GaAlSb2 (space group P3m1), +2% uniaxial strain along [0001] by HSE06 -> average transverse strain -0.327 %
Nb4Ni4SiGe3 (space group I4mm), +1.5% uniaxial strain along [110] by r2SCAN -> average transverse strain -0.503 %
Mg₃AlGaSe₆ (space group R3m, rhombohedral), -1.5% uniaxial deformation along [11̄00] by r2SCAN+D3(BJ) -> average transverse strain 0.492 %
rhombohedral LaAlO₃, -1.2% uniaxial deformation along [11̄00] by r2SCAN -> average transverse strain 0.352 %
RhPdZnAl (space group P4mm, tetragonal), +1.5% uniaxial deformation along [110] by r2SCAN -> average transverse strain -0.426 %
Mo₂Ag₂Cu (space group I4mm, tetragonal), +0.8% uniaxial deformation along [001] by r2SCAN -> average transverse strain -0.260 %
Mg₂HfTiO₆ (space group R3, rhombohedral), +0.75% uniaxial deformation along [0001] by r2SCAN -> average transverse strain -0.171 %
La₂O₂Te (space group I4/mmm, tetragonal), +0.75% uniaxial deformation along [110] by r2SCAN -> average transverse strain -0.193 %
Al₂PAs (space group P3m1, trigonal), +1.5% uniaxial deformation along [0001] by r2SCAN -> average transverse strain -0.270 %
YHBrI (space group P63mc), -1% uniaxial strain along [0001] by HSE06+D3 -> average transverse strain 0.034 %
CeFeGe₃ (space group I4mm, tetragonal), +1% uniaxial deformation along [001] by r2SCAN -> average transverse strain -0.243 %
Al3P2Sb (space group P3m1), -1.6% uniaxial strain along [11-20] by r2SCAN -> average transverse strain 0.376 %